Formula	Symmetry	Case	Theory	Remark	Result	lab value
C₃Ge₃Si₈Sn₂	#6	-	LDA	-	density of states within about 0.4 eV of the Fermi energy 0.123 states/eV per atom	-
Pt₂S₁₀Sn₂Ta	#12	-	SCAN+rVV10	-	density of states within about 0.4 eV of the Fermi energy 0.269 states/eV per atom	-
Mn2Pd3Ag4Au2	C2/m	spins ferromagnetic	HSE06	-	density of states within about 0.4 eV of the Fermi energy 0.273 states/eV per atom; spin polarization P close to the Fermi level -10.77 %; highest spin magnetic moment among all atomic sites 4.583 μB	-
Nb₃Ta₈	#12	-	r2SCAN	-	density of states within about 0.4 eV of the Fermi energy 1.293 states/eV per atom	-
ordered Cu₂Al₀.₅In₀.₅S₃	#8	-2% [001] uniaxial strain	rev-vdW-DF2	-	density of states within about 0.4 eV of the Fermi energy 0.515 states/eV per atom	-
Sb3AsS3	R-3m	-	LDA	-	density of states within about 0.4 eV of the Fermi energy 0.103 states/eV per atom	-
Sc2GeSe	Pmmn	-	r2SCAN	-	density of states within about 0.4 eV of the Fermi energy 0.190 states/eV per atom	-
NiSiV	#62	(010) biaxial strain, ε∥ = -3%, ε⊥ = 0	BLYP	-	density of states within about 0.4 eV of the Fermi energy 0.765 states/eV per atom	-
AgGa₅	#140	-	HSE06	-	density of states within about 0.4 eV of the Fermi energy 0.283 states/eV per atom	-
Np₂S₅	#137	-	rVV10	-	density of states within about 0.4 eV of the Fermi energy 1.265 states/eV per atom; spin polarization P close to the Fermi level 89.84 %	-
Ga₂NiPdZr₈	#89	-	r2SCAN	-	density of states within about 0.4 eV of the Fermi energy 1.105 states/eV per atom	-
TiNb15	Pm-3m	+1.6% biaxial strain in the (110) plane	r2SCAN	-	density of states within about 0.4 eV of the Fermi energy 1.390 states/eV per atom; ΔE vs. the undeformed cell 3.794 meV atom⁻¹; mean biaxial stress (tension positive) 1.334 GPa	-
CdCsF₆Li	#163	-	r2SCAN	doubtful: two programs disagree under PBEsol	density of states within about 0.4 eV of the Fermi energy 0.653 states/eV per atom	-
Hf2Zr2RuRh3	Pm	Amm2 order with 40% unlike pairs	r2SCAN+SOC	-	density of states within about 0.4 eV of the Fermi energy 0.428 states/eV per atom	-
Mg₃MoN₃	#63	-	HSE06	-	density of states within about 0.4 eV of the Fermi energy 0.071 states/eV per atom	-
Co₂IrTi₃	#164	+1% [11̄00] uniaxial strain	r2SCAN	-	density of states within about 0.4 eV of the Fermi energy 0.573 states/eV per atom; spin polarization P close to the Fermi level 59.12 %; highest spin magnetic moment among all atomic sites 1.534 μB	-
CuMn₇O₈	#123	-	LDA	not the ground state	density of states within about 0.4 eV of the Fermi energy 0.391 states/eV per atom; spin polarization P close to the Fermi level 37.85 %; highest spin magnetic moment among all atomic sites 4.615 μB	-
NaO₄Ti₂	#227	-	vdW-DF2	-	density of states within about 0.4 eV of the Fermi energy 0.421 states/eV per atom; E − E(Pnma) 13.76 meV atom⁻¹	-
Ge₂LiP₃	#8	-	r2SCAN	-	density of states within about 0.4 eV of the Fermi energy 0.138 states/eV per atom; E − E(Imm2 ordering) 76.42 meV atom⁻¹	-
Hf4MoGe3	I4/mcm	-	r2SCAN	-	density of states within about 0.4 eV of the Fermi energy 0.481 states/eV per atom; shear modulus (VRH average) 74.93 GPa; polycrystalline Young's modulus (Hill) 194.3 GPa; second-order elastic constant C11 301.1 GPa; second-order elastic constant C12 116.6 GPa; second-order elastic constant C13 80.07 GPa	-
O₄TiV	#109	ε = +2% along [100], all other strain components zero	MGGAC	-	density of states within about 0.4 eV of the Fermi energy 0.178 states/eV per atom; spin polarization P close to the Fermi level 99.93 %; highest spin magnetic moment among all atomic sites 1.158 μB	-
gadolinium iron garnet (Fe₅Gd₃O₁₂)	-	-	PBEsol	doubtful: the run may have ended in a false, metastable or unconverged electronic or spin state	density of states within about 0.4 eV of the Fermi energy 0.450 states/eV per atom; spin polarization P close to the Fermi level -87.50 %; shear modulus (VRH average) 66.80 GPa; polycrystalline Young's modulus (Hill) 177.6 GPa; second-order elastic constant C11 267.3 GPa; second-order elastic constant C12 125.9 GPa	C11 273.1 GPa (garnet, 298 K), C12 125 GPa (garnet, 298 K)
W2CoRh	P1	P1 order with 50% unlike pairs	HSE06	-	density of states within about 0.4 eV of the Fermi energy 0.622 states/eV per atom	-
As₄HfNi₄Zr₂	#6	same cell size and shape as HfZr₂Pd₄As₄	LDA	-	density of states within about 0.4 eV of the Fermi energy 0.475 states/eV per atom	-